Computed values

Calculations on the F interstitial paired with As incorporated on the Si sublattice (Fᵢ–As_Si) in quartz (silicon dioxide) in P3₂21, trigonal (charge -1, spin 1/2, about C1 symmetry, nucleus: O with 1 Si at 1.60 Å and 1 As at 1.84 Å, 1.84 Å from the atom with the most spin) with DFT-HSE06 (remark: this charge is never the stable one) yield an a_iso(¹⁷O) of -110 MHz, an anisotropic part b of the ¹⁷O hyperfine interaction (A∥ = a_iso + 2b) of -21.8 MHz, a ¹⁷O quadrupolar coupling constant CQ of -5.77 MHz, an asymmetry of the EFG tensor of 0.50, an integrated spin magnetization in the atom's Voronoi volume of 0.131 electrons and a s-projected spin magnetization within the atom's PAW sphere of 0.013 electrons.

Calculations on PdSbTe in P213 (r2SCAN structure) with LAK + Boltzmann transport with a constant mean free path (remark: the same calculation in r2SCAN missed its lab check; the mean Hall coefficient's sign depends on the scattering that is assumed) yield a weak-field ordinary Hall coefficient at 295 K of 1.06 ×10⁻¹⁰ m³/C.

With optB88-vdW on rev-vdW-DF2 geometries, we obtain for an ordered monolayer of the phosphonic acid C12H27O3P (R-PO(OH)2 → RPO3H* + ½ H2, R = dodecyl) on unmodified copper (111) (molecular coverage 3.64 nm⁻², 1 per periodic cell) (remark: this kind of calculation missed its lab check; such changes were mostly too negative; noisy by about 0.05 eV) a work function change upon coating of -0.94 eV.

Calculations on gas-phase Rh(O₂CH)⁺ production via e⁻ + Rh(O₂CH)₂ → Rh(O₂CH)⁺ + O₂CH + 2e⁻ with CCSD(T)//ωB97X-D3(BJ) (remark: not checked against measurements) yield an Eth (thermochemical, 0 K) of 12.52 eV.

With r2SCAN+rVV10 on rescaled rev-vdW-DF2 geometries, we obtain for Zn_Sc in Al₃Sc(111) (Al/Sc-terminated, site depth 2.6 Å) (remark: the same calculation in rev-vdW-DF2 missed its lab check on pure metals) an E_f(Zn_Sc) with respect to solid Zn and Sc of 2.46 eV and a solute segregation energy (zero at the corresponding site 4.9 Å deep, negative where this site is more stable) of -0.53 eV.

Calculations on near-interface V_O in a HfO₂/SiO₂/Si(110) heterostructure (amorphous HfO₂ side of the first SiO₂/HfO₂ boundary, interface 2, depth 4.8 Å, site coordinated to 3 Hf) with DFT-HSE06 (remark: one site in one model; not converged with the cell's size; a lower structure may be missing; this method missed its lab check) yield an energy of the +2/+1 charge transition level above the valence-band maximum of silicon of 0.93 eV, an E_CBM(Si) − ε(+2/+1) of 0.20 eV, a (+2/+1) charge transition level above the a-SiO₂ VBM of 4.64 eV, a thermodynamic transition level (+2/+1), energy below the conduction band minimum of amorphous SiO₂ of 2.83 eV, a (+2/+1) charge transition level above the a-HfO₂ VBM of 3.64 eV and a thermodynamic transition level (+2/+1), energy below the conduction band minimum of amorphous HfO₂ of 1.92 eV.

With r2SCAN+rVV10, we obtain for the (100) surface of tetragonal (P42/nmc) HfO2 (indexed on the primitive cell, with water at a chemical potential of -1.0 eV from a free molecule's energy at 0 K, lowest termination found) (remark: not checked against measurements) a water coverage of 8.2 H2O per nm².

Calculations on the initial uptake of (2,4-dimethylpentadienyl)(ethylcyclopentadienyl)ruthenium after the inhibitor butanal (100 Pa; a full layer wherever it stays) on clean Ru(0001) vs. SiOCH modelled as methylated a-SiO₂ with 2.8 Si-CH₃/nm² and 1.4 OH/nm² (p_precursor = 10 Pa) with transition-state theory on r2SCAN+rVV10 (no better than guessing on published processes) (remark: this method missed its lab check on sticking probabilities; first steps on ideal surfaces, not a film's selectivity; one patch of a glass that a learned potential made; the limits are for a further step that takes 1 s or no time; the slab may have a lower form; this approach missed its lab check on selectivity; uptake on Ru(0001) may be too high; uptake on SiOCH may be too low) yield a lower estimate of log10 of the relative uptake rate, Ru(0001) vs. SiOCH, at T = 150 °C of 0.3 and an upper limit of log10(R_Ru(0001)/R_SiOCH) for uptake at 150 °C of 1.8.

With r2SCAN-D4//PBE0-D3(BJ), we obtain for the gas-phase reaction SiH3OCH(CH3)2 → CH3C(CH3)O + SiH4 (remark: not checked against measurements) a molar reaction enthalpy at 298 K of 128.3 kJ/mol.

With ωB97X-D3(BJ), we obtain for gaseous GeO2⁺ (doublet, cation of: germanium dioxide) a zero-point energy correction of 0.134 eV.

With PBEsol (partly with r2SCAN force constants) + T-matrix and Boltzmann transport, we obtain for C incorporated on the P sublattice (CP) in zinc-blende aluminium phosphide in F-43m, cubic (1×10²⁰ cm⁻³ of defects in the -1 charge state, neglecting phonon-carrier scattering) (remark: the same calculation in r2SCAN missed its lab check on dopants that give free carriers) a κ_lat at 300 K with the defects modeled as pure mass disorder of 74.1 W/(m·K).

With r2SCAN+rVV10, we obtain for MoOCl₄ on Ru(0001) bearing a (2×2) quarter layer of O at hcp sites (molecularly adsorbed at 0.99 per nm²) (remark: not checked against measurements; at best metastable, as a reacted form is lower in r2SCAN+rVV10) a ΔE_ads (negative means binding) of -3.52 eV.

With PBE0-D3(BJ)//ωB97X-D3(BJ), we obtain for the gas-phase electron-impact dissociative ionization Ge(OH) + e⁻ → Ge⁺ + OH + 2e⁻ (remark: not checked against measurements) an Eth (thermochemical, 0 K) of 11.97 eV.

With HSE06 ΔSCF on r2SCAN geometries, we obtain for the H interstitial paired with N incorporated on the O sublattice (Hᵢ–N_O) in IGZO in P2/m, monoclinic (Ga and Zn ordered in rows, charge 0, on the O site with 2 Ga at 1.90 Å and 2 Zn at 1.99 to 2.34 Å, atom: Zn with 4 O at 1.95 to 2.29 Å and 1 N at 2.01 Å, 2.0 Å from the defect) (remark: such values missed their lab check, which had only other elements) a Zn 2p core-electron binding energy shift (ΔCEBE) relative to the pristine lattice of -0.10 eV.

With RPBE//rev-vdW-DF2, we obtain for the reaction Ni(Cp)* → Ni* + (Cp)* on Si-terminated NiSi2(111) an intrinsic activation energy of the surface step, from the adsorbed reactant of 0.51 eV.

With DFT-r2SCAN, we obtain for interstitial C at the Σ7 (321)[-111] symmetric tilt grain boundary in CsCl-type RuAl (1.0 solute atoms per nm²) a minimum C-Ru distance of 1.97 Å, a minimum C-Al distance of 2.06 Å, a net atomic charge of the C solute from Bader analysis of -1.44 e and a normal expansion relative to the clean grain boundary of 0.06 Å.

With DFT (LDA), we obtain for wurtzite-structure AlN containing 4.17 at.% boron and 4.17 at.% gadolinium relative to total cations (fully relaxed, single Al₄₄B₂Gd₂N₄₈ SQS) (remark: the same calculation in r2SCAN+rVV10 missed its lab check) an ε∞ perpendicular to c of 4.71 and an ε∞,∥ of 4.88.

Calculations on the reaction MoCp(CO)2(NO)* → Mo(CO)2(NO)* + (Cp)* on Mo(321) precovered with 1.8 (Cp) per nm² (lateral cell area: 1.67 nm²) with harmonic transition-state theory on r2SCAN+rVV10//rev-vdW-DF2 (remark: the same calculation in rev-vdW-DF2 missed its lab check on clean surfaces' barriers; the barrier may be far too high, as the path may not begin at the reactant's lowest pose; may be too fast, as any rise to the separated fragments isn't counted) yield a log10 of the reactive sticking coefficient at 300 °C, neglecting site blocking by the layer of 0.0.

Calculations on the gas-phase reaction LaI3 + NH3 → LaI2(NH2) + HI with ωB97M(2)//PBE0-D3(BJ) (remark: not checked against measurements) yield an enthalpy change of the reaction at 298 K of 110.9 kJ/mol.

With ωB97X-D3(BJ), we obtain for the gas-phase reaction between ZnCl₂ and SiCl₃ yielding ZnCl and SiCl₄ by abstraction a ΔS‡(298 K, 1 bar) relative to separated reactants on the doublet surface of -146.7 J/(mol K) and a ZPE contribution to ΔH‡ relative to the separated reactants on the doublet surface of 1.6 kJ/mol.

With DFT-r2SCAN, we obtain for a free-standing (110) slab, 0.7 nm thick, of titanium aluminide in P4/mmm, tetragonal (indices of the four-atom cell, 5 atomic layers, both faces Al-terminated, 300 K, current along [1-10]) (remark: not checked against measurements; magnetic here, unlike the bulk, perhaps spuriously; functionals differ widely on its moments) a width-normalized ballistic conductance at ΔEF = -0.2 eV of 7.22 G₀/nm, a width-normalized ballistic conductance at ΔEF = -0.1 eV of 6.97 G₀/nm, a width-normalized ballistic conductance at ΔEF = +0.1 eV of 6.67 G₀/nm and a width-normalized ballistic conductance at ΔEF = +0.2 eV of 6.00 G₀/nm.

Calculations on H interstitial defect in the vicinity of the orthorhombic HfO₂(100)/a-SiO₂ interface (site in a-SiO₂ at 0.8 Å from interface no. 2, bound to 1 O in the +1 state and to 2 Hf in the -1 state) with DFT-r2SCAN (remark: one site in one model; shallow levels aren't counted; its depth differs with its charge) yield a stable charge q for EF at the VBM of orthorhombic HfO₂ of 1 e and a stable charge q for EF at the CBM of orthorhombic HfO₂ of -1 e.

Calculations on the first transition state in the aqueous cleavage of the Si-O bond of SiF3-OSi(OSiH3)3 (a cluster model of SiO2) by water (3 further explicit waters, in pure water, associative path; at this point: Si-O forms) with B3LYP-D4/C-PCM yield a r(Si–O_leaving) of 1.600 Å, a modulus of the imaginary frequency ωi of 106 cm-1, a forming Si–O bond distance of 2.303 Å and an angle between the incoming and leaving groups at the reaction center of 83 °.

With DFT-HSE06, we obtain for Cu incorporated on the Zr sublattice (CuZr) in monoclinic zirconium dioxide in P2₁/c, monoclinic (charge 0, spin 1/2, about C1 symmetry, nucleus: Zr with 7 O at 2.04 to 2.27 Å, 4.74 Å from the atom with the most spin) an integrated spin magnetization in the atom's Voronoi volume of 0.001 electrons.

With optB88-vdW//r2SCAN+rVV10, we obtain for an inhibitor layer of 3-hexyne (bound by hexyne → C6H9* + H*) on clean C54-TiSi₂(001) (slab cell with a surface area of 1.57 nm²) (remark: r2SCAN+rVV10 missed its lab check on layers' densities and losses; the slab has a lower form) a θ_sat, until sites run out or further molecules gain over 1.9 eV less than the first of 2.6 molecules per nm².

With transition-state theory on RPBE with PBEsol's prefactor, we obtain for a single Mo adatom on Zr(0001) (remark: the same calculation in r2SCAN+rVV10 missed its lab check on barriers; the program warned about an electronic state; functionals disagree on its spin; the slab's magnetism may be an artefact; the prefactor is assumed, and may be tenfold off) an atomic exchange rate per path, adatom with surface atom, at 25 °C of 7100 s⁻¹, an atomic exchange rate per path, adatom with surface atom, at 100 °C of 360000 s⁻¹, an atomic exchange rate per path, adatom with surface atom, at 250 °C of 3.2e+07 s⁻¹ and an atomic exchange rate per path, adatom with surface atom, at 400 °C of 3.8e+08 s⁻¹.

Calculations on an O atom (of a hydroxyl; neighbours Ga at 1.90 Å (which has 5 O), Ga at 2.01 Å (6 O); H at 0.969 Å; 0.97 Å from the defect) at interstitial H (charge +1; as a hydroxyl; nearest metals Ga at 2.3 Å, Ga at 2.6 Å, Ga at 2.7 Å, Ga at 2.8 Å and Ga at 2.9 Å) in a-Ga₂O₃ with LAK on r2SCAN geometries (remark: such values missed their lab check; a learned potential made the glass; includes a lasting rearrangement of the glass) yield a C_Q (e²qQ/h) of ¹⁷O of -7.41 MHz and an asymmetry ηQ of the quadrupole coupling tensor of 0.48.

With ωB97M-V//ωB97X-D3(BJ), we obtain for gaseous CrO(OH)⁻ (anion of: hydroxooxochromium) a multiplicity of the electronic ground state of 5.

Calculations on the reaction N-H* + Ru(PhEt)(Et-chd) → N-Ru(Et-chd)(PhEt·H)* (Ru(PhEt)(Et-chd) = (1-ethyl-1,4-cyclohexadiene)(ethylbenzene)ruthenium) at a full inhibitor layer of acetic acid (bound by AcOH + NH2* → C2H3O2* + NH3; 4.3 per nm²), less one molecule per cell, on a-Si₃N₄ slab terminated by NH₂ (4.3 nm⁻²) and NH (4.3 nm⁻²) (slab cell with a surface area of 1.16 nm²) with r2SCAN+rVV10 (remark: not checked against measurements; a spectator ligand has slipped on or left its metal; an unconfirmed saddle; crowded by its periodic images; its edge-sharing tetrahedra may be unusually reactive; one patch of a glass that a learned potential made; the slab has a lower form) yield a transition-state energy relative to the adsorbed state of 2.76 eV.

With DLPNO-CCSD(T)/CBS//B3LYP-D4 plus ωB97M-V/SMD solvation, we obtain for the aqueous reaction with reactants CH₃C(O)OOH and SiH₂(OH)(SiH₂SiH₃) and products CH₃COOH and SiH₂(OH)(OSiH₂SiH₃) (undissociated solutes at 1 mol L⁻¹ in pure water, no explicit solvent molecules) (remark: checked against only a few measurements) a ΔG at 25 °C of -532.9 kJ/mol.

With r2SCAN+rVV10//rev-vdW-DF2, we obtain for the reaction SiH3N(CH3)2* → SiH2N(CH3)2* + H* on Ni-terminated δ-Ni2Si(100) (axes b < a < c) precovered with 1.3 iPr-amd per nm² (1.57 nm² cell, iPr-amd: N,N'-diisopropylacetamidinate) (remark: the same calculation in rev-vdW-DF2 missed its lab check on clean surfaces' barriers; the layer rearranges into a higher form than its reference, and a lower one may exist) a transition-state level on the energy profile, with the gas-phase reactant as zero of -1.82 eV.

With transition-state theory on optB88-vdW//r2SCAN+rVV10, we obtain for C6H6 adsorbed on a-Al₂O₃ slab with 7.2 surface OH per nm² (10 Pa gas pressure, 1.11 nm² cell) (remark: not checked against measurements; includes a surface proton's move; one patch of a glass that a learned potential made; the slab has a lower form) a log10 of the equilibrium site occupancy (fraction of sites) by the intact molecule at 250 °C, neglecting reactions of -4.6.